Calculations on a (100)-oriented surface of Nb2WB2 (niobium tungsten boride) (No. 127) with r²SCAN yield an electron work function of 4.1 eV.
Calculations on a (010)-oriented surface of In5Pb intermetallic (No. 65) with r²SCAN yield an electron work function of 4.1 eV.
With r²SCAN, we obtain for the (131) surface of BeHf6N4 (C2/m) an electron work function of 3.4 eV.
Calculations on a (113)-oriented surface of Sc2CuSi3 (scandium copper silicide) (No. 69) with r²SCAN yield an electron work function of 4.2 eV.
Calculations on the (100) surface of PaFeAl (C2/m) (no spin) with r²SCAN yield an electron work function of 3.9 eV.
Calculations on the (211) surface of Pd2TiIn (Fm-3m) with r²SCAN yield an electron work function of 4.2 eV.
With r2SCAN+rVV10, we obtain for the (201) surface of KPb4Se5 (C2/m) an electron work function of 4.7 eV.
Calculations on a (11-20)-oriented surface of ordered Hf0.5Zr0.5 (No. 187) with r²SCAN yield an electron work function of 3.1 eV.
Calculations on a (101)-oriented surface of Sn5Te7 (tin telluride) (No. 12) with r2SCAN+rVV10 yield an electron work function of 5.0 eV.
Calculations on a (110)-oriented surface of Ta2NbOs intermetallic (No. 225) with r²SCAN yield an electron work function of 4.5 eV.
Calculations on the (111) surface of A15 Ta3Au (Pm-3n) with r²SCAN yield an electron work function of 4.1 eV.
Calculations on a (112)-oriented surface of LaIr2Al9 intermetallic (No. 141) with r²SCAN yield an electron work function of 4.0 eV.
With r²SCAN, we obtain for a (21-30)-oriented surface of Gd2Tl intermetallic (No. 194) an electron work function of 3.4 eV.
Calculations on the (110) surface of In2AsTe (P4/mmm) with r²SCAN yield an electron work function of 4.4 eV.
Calculations on a (010)-oriented surface of BaCaZn intermetallic (No. 63) with r2SCAN+rVV10 yield an electron work function of 2.4 eV.
With GGA-PBEsol, we obtain for a (010)-oriented surface of La2SnSb (lanthanum tin antimonide) (No. 63) an electron work function of 3.9 eV.
With r²SCAN, we obtain for a (201)-oriented surface of C3OZr4 (No. 65) an electron work function of 2.9 eV.
With r²SCAN, we obtain for a (01-12)-oriented surface of Sr2Mg2Al15 intermetallic (No. 166) an electron work function of 3.7 eV.
With r2SCAN+rVV10, we obtain for a (112)-oriented surface of ScAg2 intermetallic (No. 139) an electron work function of 3.3 eV.
With r²SCAN, we obtain for a (112)-oriented surface of LiAg7 intermetallic (No. 123) an electron work function of 4.2 eV.
With r²SCAN, we obtain for a (001)-oriented surface of Ni3Ge4 (nickel germanide) (No. 12) (non-spin-polarized) an electron work function of 4.5 eV.
With r2SCAN+rVV10, we obtain for a (100)-oriented surface of AgSbSe (No. 12) an electron work function of 4.7 eV.
With r²SCAN, we obtain for a (100)-oriented surface of monoclinic barium bismuthate (No. 12) an electron work function of 3.0 eV.
With r²SCAN, we obtain for a (10-11)-oriented surface of TiFe6Ge6 (titanium iron germanide) (No. 191) an electron work function of 4.6 eV.